DFT results

tetragonal Cd1 Cs2 O4 Zr1 (I$\bar{4}$) by DFT (LDA) (remark: doubtful) => directionally averaged hole effective mass (harmonic mean) 2.771 m0
monoclinic Al1 Ge1 O8 Y3 (Cm) by optPBE-vdW (remark: doubtful) => directionally averaged hole effective mass (harmonic mean) 2.504 m0
tetragonal O5 Sr4 Zn1 (I4) by DFT-PBEsol (remark: doubtful) => directionally averaged hole effective mass (harmonic mean) 1.462 m0
tetragonal N1 O5 V1 (P4/nmm) by DFT-r2SCAN => directionally averaged hole effective mass (harmonic mean) 2.177 m0
monoclinic Br4 Li1 Na1 Sr1 (Cm) by optB88-vdW => directionally averaged hole effective mass (harmonic mean) 1.671 m0, highest Γ-point phonon frequency of the simulation cell 261.8 cm⁻¹
tetragonal Ag1 Ga1 Ge1 Se4 (I$\bar{4}$) by DFT-PBEsol => directionally averaged hole effective mass (harmonic mean) 0.247 m0, Voigt–Reuss–Hill shear modulus 19.85 GPa, E$_{VRH}$ 50.33 GPa, c$_{11}$ 51.18 GPa, c$_{12}$ 22.93 GPa
orthorhombic Mg1 O3 Si1 (Ibam) by r²SCAN+D3(BJ) => directionally averaged hole effective mass (harmonic mean) 2.147 m0
ZrTiSe3S3 (Pm) by r²SCAN+D3(BJ)-ATM (remark: doubtful) => directionally averaged hole effective mass (harmonic mean) 0.524 m0
tetragonal Br2 Cl1 I1 Li4 (I$\bar{4}$) by DFT (LDA) (remark: doubtful) => directionally averaged hole effective mass (harmonic mean) 1.818 m0
Sr4SeS5 (Cm) by DFT-PBEsol => directionally averaged hole effective mass (harmonic mean) 0.445 m0, Voigt–Reuss–Hill shear modulus 18.78 GPa, E$_{VRH}$ 49.48 GPa, Poisson's ratio (Hill) 0.317, polycrystalline longitudinal elastic wave velocity v$_{l}$ 4.238 km/s
tetragonal Al1 Ga1 Na2 Se4 (I$\bar{4}$2m) by DFT-PBEsol (remark: doubtful) => directionally averaged hole effective mass (harmonic mean) 0.604 m0
rhombohedral Bi1 Ge1 Te3 (R$\bar{3}$) by r²SCAN+D3(BJ)-ATM => directionally averaged hole effective mass (harmonic mean) 0.609 m0